4H-carborundum [P6_3mc], vacancy-nitrogen pair (V_C–N_C), on a hexagonal C lattice site and a quasi-cubic C lattice site, respectively, total spin moment 1 μB in the 0 charge state and 0 μB in the -1 charge state; DD-r2SCAN; (0/1-) CTL above the VBM: 2.26 eV; (0/1-) CTL below the CBM: 1.24 eV
rhombohedral lanthanum aluminium oxide, aluminum-site iron (Fe_Al), spin-polarized, total moment 3 μB at charge state +2 and 2 μB at charge state +1; DFT (r2SCAN) (remark: the spin is unsure; this method missed its lab check); (2+/1+) CTL above the VBM: 0.71 eV; (2+/1+) CTL below the CBM: 3.68 eV
sapphire (aluminum(III) oxide), oxygen-site sulfur (S_O); hybrid DFT (HSE06) (remark: an unsure finite-size correction; the host's gap may be too narrow); (5+/4+) CTL above the VBM: 1.09 eV; (5+/4+) CTL below the CBM: 7.03 eV
adjacent Nb_Mo–P_S complex in free-standing monolayer 2H-MoS2; rev-vdW-DF2 (remark: such values missed their lab check); (0/1-) CTL above the VBM: 0.60 eV; (0/1-) CTL below the CBM: 1.13 eV; (0/-1) transition level referenced to vacuum: -5.56 eV; (1-/2-) CTL above the VBM: 1.63 eV; (1-/2-) CTL below the CBM: 0.10 eV; (-1/-2) transition level referenced to vacuum: -4.53 eV
cassiterite (tin(IV) oxide), tin-site copper (Cu_Sn), net magnetization 4 μB (q = +1), 3 μB (q = 0), metastable geometry for q = 0; HISS (remark: the spin is unsure; this method missed its lab check); (1+/0) CTL above the VBM: 1.08 eV; (1+/0) CTL below the CBM: 2.97 eV
β-trisilicon tetranitride [P6_3/m], germanium-germanium pair (Ge_Si–Ge_Si), spin-polarized, total moment 0 μB at charge state 0 and 1 μB at charge state -1; DD-r2SCAN (remark: one charge is never the lowest (negative U); the pair isn't bound at some charges); (0/1-) CTL above the VBM: 6.16 eV; (0/1-) CTL below the CBM: 0.80 eV
cubic La2O3 [Ia-3], interstitial Pd; r2SCAN with HSE06 band edges (remark: a lower state may be missing; the guest may have taken a host atom's site; less sure for a partly filled d or f shell; r2SCAN misplaces the host's 4f levels; the host's gap may be too narrow); (0/2-) CTL above the VBM: 4.12 eV; (0/2-) CTL below the CBM: 0.81 eV
m-zirconium(IV) oxide, zirconium-site indium (In_Zr); r2SCAN with HSE06 band edges (remark: the host's gap may be too narrow; the carriers probably lie mostly on the host's atoms; this method missed its lab check); (1+/1-) CTL above the VBM: 0.81 eV; (1+/1-) CTL below the CBM: 4.40 eV
zinc monoxide, oxygen-site phosphorus (P_O), spin-polarized, total moment 0 μB at charge state +7 and 1 μB at charge state +6; DFT (r2SCAN) (remark: it has rearranged away from the named sites; the same atoms are lower as another defect; an unsure charge correction; one charge would lose its carrier to a band; this method missed its lab check); (7+/6+) CTL above the VBM: -0.62 eV; (7+/6+) CTL below the CBM: 1.87 eV
monoclinic hafnium(IV) oxide, copper-lanthanum pair (Cu_i–La_Hf), net magnetization 0 μB (q = 0), 1 μB (q = -1), metastable geometry for q = 0; DFT (r2SCAN) (remark: one charge is never the lowest (negative U); this method missed its lab check); (0/1-) CTL above the VBM: 4.32 eV; (0/1-) CTL below the CBM: 0.26 eV
zircon (ZrSiO4), phosphorus-phosphorus pair (P_Si–P_Si), most stable configuration of each charge state; DD-r2SCAN (remark: the pair may not be bound; not checked against measurements); (0/2-) CTL above the VBM: 6.72 eV; pressure dependence of the (0/-2) level above EV, d(ET − EV)/dP: 23 meV/GPa; ∂(E_CBM − ε(0/-2))/∂P: 4 meV/GPa
ZnTe [F-43m], K on Zn's site; DD-RSH-CAM (remark: not converged with the cell's size; spin-orbit coupling matters here, and is left out; a charge may not be stable; this method missed its lab check); (1+/0) CTL above the VBM: 0.56 eV; (1+/0) CTL below the CBM: 2.25 eV
beta-gallium sesquioxide, vacancy-sulfur pair (V_Ga–S_O), Ga site: 4-fold O coordination, mean distance 1.84 Å, O site: 3-fold Ga coordination, mean distance 1.87 Å, net moment 0 μB (q = +3) and 1 μB (q = +2); HISS (remark: it has rearranged away from the named sites; the same atoms are lower as another defect; one charge is never the lowest (negative U); this method missed its lab check); (3+/2+) CTL above the VBM: 4.15 eV; (3+/2+) CTL below the CBM: 1.24 eV
Al3YN4 [Cm], yttrium-site bismuth (Bi_Y), alloy with an ordered atomic arrangement; hybrid DFT (HSE06) (remark: spin-orbit coupling matters here, and is left out; the host's gap may be too narrow); (2+/1+) CTL above the VBM: 1.74 eV; (2+/1+) CTL below the CBM: 1.99 eV; (1+/0) CTL above the VBM: 2.32 eV; (1+/0) CTL below the CBM: 1.41 eV
magnesium monoxide, magnesium-site lead (Pb_Mg), spin-polarized, total moment 1 μB at charge state +1 and 0 μB at charge state 0; HISS (remark: this method missed its lab check); (1+/0) CTL above the VBM: 3.72 eV; (1+/0) CTL below the CBM: 4.09 eV
bixbyite In2O3 [Ia-3], Mn on In's site, on the In site with 6 O neighbours at a mean 2.18 Å, net spin 3 μB at charge +1 and 4 μB at charge 0, in a metastable form at charge 0; hybrid DFT (HSE06); (1+/0) CTL above the VBM: 1.90 eV; (1+/0) CTL below the CBM: 0.70 eV
zircon-type hafnium(IV) silicate, silicon-site cadmium (Cd_Si); r2SCAN with HSE06 band edges + a polaron self-interaction correction (remark: may be too deep; the host's gap may be too narrow; the carriers probably lie mostly on the host's atoms); (1-/2-) CTL above the VBM: 2.41 eV; (1-/2-) CTL below the CBM: 4.83 eV
gallium mononitride, vacancy-aluminum pair (V_N–Al_Ga), spin-polarized, total moment 1 μB at charge state +2 and 0 μB at charge state +1; HISS (remark: one charge is never the lowest (negative U); the pair isn't bound at some charges; this method missed its lab check); (2+/1+) CTL above the VBM: 0.92 eV; (2+/1+) CTL below the CBM: 3.14 eV
AlInP2 [P-4m2], aluminum-site lead (Pb_Al); hybrid DFT (HSE06) (remark: spin-orbit coupling matters here, and is left out; this method missed its lab check); (1+/0) CTL above the VBM: 1.46 eV; (1+/0) CTL below the CBM: 0.81 eV; (0/1-) CTL above the VBM: 1.80 eV; (0/1-) CTL below the CBM: 0.46 eV
germanium, tin-sulfur pair (Sn_Ge–S_Ge), most stable configuration of each charge state; DFT (r2SCAN); (1+/0) CTL above the VBM: 0.38 eV; pressure dependence of the (+1/0) level above EV, d(ET − EV)/dP: -19 meV/GPa; ∂(E_CBM − ε(+1/0))/∂P: 66 meV/GPa
InGaZnO4 [P2/m], W on In's site next to Zn on Ga's site, with its cations ordered, on the In site with 6 O neighbours at a mean 2.19 Å, net spin 0 μB at charge +2 and 1 μB at charge +1; DD-r2SCAN; (2+/1+) CTL above the VBM: 2.81 eV; (2+/1+) CTL below the CBM: 1.27 eV
cubic strontium titanium trioxide, oxygen-site bromine (Br_O); HSE06 + a hydrogenic model with r2SCAN's band mass (remark: the host's gap is unsure; this method missed its lab check); (1+/0) CTL above the VBM: 3.33 eV; (1+/0) CTL below the CBM: 0.00 eV
tungstia [P2_1/c], oxygen-site selenium (Se_O), 4e position, CN = 2 (W), average neighbour distance 1.97 Å; r2SCAN with HSE06 band edges (remark: a lower state may be missing; not converged with the cell's size; a charge may not be stable; the host's gap is unsure); (4+/2+) CTL above the VBM: 2.31 eV; (4+/2+) CTL below the CBM: 0.80 eV
Si2CN4 [Aea2], Er on C's site; r2SCAN with HSE06 band edges (remark: the carriers may be the host's own; a charge may not be stable; the host's gap may be too narrow; this method missed its lab check; 4f levels left out); (1-/2-) CTL above the VBM: 4.34 eV; (1-/2-) CTL below the CBM: 1.43 eV
zinc-blende SiGe [F-43m], hydrogen-vacancy pair (H_i–V_Si), ordered compound, not a random alloy, M_tot(q = 0) = 1 μB, M_tot(q = -1) = 2 μB; DFT (r2SCAN) (remark: the spin is unsure; this method missed its lab check); (0/1-) CTL above the VBM: 0.27 eV; (0/1-) CTL below the CBM: 0.50 eV
cubic yttrium sesquioxide, oxygen-site selenium (Se_O); G0W0@r2SCAN + r2SCAN relaxation energies (remark: an unsure finite-size correction; the carriers may be the host's own; a charge may not be stable; the host's gap may be too narrow; not converged with the cell's size; not checked against measurements); (6+/4+) CTL above the VBM: 0.49 eV
α-As2Te3 [C2/m], Ca on As's site, on the 4i site with 3 Te neighbours at a mean 2.67 Å; DD-RSH-CAM + a hydrogenic model with r2SCAN's band mass (remark: spin-orbit coupling matters here, and is left out; this method missed its lab check); (0/1-) CTL above the VBM: 0.00 eV; (0/1-) CTL below the CBM: 0.60 eV
MgZn3Se4 [P-43m], interstitial O, an ordered alloy; hybrid DFT (HSE06) (remark: a lower state may be missing; the host's gap may be too narrow; this method missed its lab check); (1+/0) CTL above the VBM: 0.13 eV; (1+/0) CTL below the CBM: 2.51 eV; (0/2-) CTL above the VBM: 1.87 eV; (0/2-) CTL below the CBM: 0.77 eV
elemental silicon, indium-gallium pair (In_Si–Ga_Si), spin-polarized, total moment 0 μB at charge state 0 and 1 μB at charge state -1; DFT (r2SCAN) (remark: this method missed its lab check); (0/1-) CTL above the VBM: 0.41 eV; (0/1-) CTL below the CBM: 0.37 eV
YAG (yttrium aluminium garnet), aluminum-site vanadium, substitutional site 16a, coordination number 6 with O ligands, mean bond length at the site 1.92 Å; DD-RSH-CAM (remark: less sure for a partly filled d or f shell; the host's gap may be too wide; this method missed its lab check); (2+/1+) CTL above the VBM: 1.56 eV; (2+/1+) CTL below the CBM: 6.52 eV; (1+/0) CTL above the VBM: 3.31 eV; (1+/0) CTL below the CBM: 4.77 eV; (0/1-) CTL above the VBM: 6.18 eV; (0/1-) CTL below the CBM: 1.90 eV
cubic diamond (carbon), hydrogen-vacancy pair (H_i–V_C), spin-polarized, total moment 1 μB at charge state 0 and 2 μB at charge state -1; HISS (remark: may be a broken-symmetry spin state; this method missed its lab check); (0/1-) CTL above the VBM: 2.88 eV; (0/1-) CTL below the CBM: 3.14 eV
N on O's site in amorphous Ga-Zn oxide (Ga:Zn = 5:1), at an O site originally bonded to Ga at 1.84 Å, Ga at 1.86 Å, Ga at 2.01 Å; DFT (r2SCAN) (remark: a learned potential made the glass; not checked against measurements, and a related check on crystals missed; one site in one model; may include the glass's own relaxation; includes a lasting rearrangement of the glass); (1+/1-) CTL above the VBM: 1.07 eV